DFT results

At the PBEsol ΔSCF on r²SCAN+rVV10 geometries level, a surface Ru atom (bonded to O and 9 Ru, and to Cl of the adsorbate; 1.1 Å below the adsorbate-free surface's top heavy atom; one of 3 alike) beside adsorbed atomic Cl on Ru(0001)-(2×2) with 0.25 ML of O in hcp sites (surface coverage 0.99 nm⁻²) shows a core-level Ru 3d5/2 binding energy (from the Fermi level, calibrated to one measured line) of 280.21 eV and a core-level Ru 3d5/2 binding-energy shift (relative to the substrate's own line) of 0.21 eV.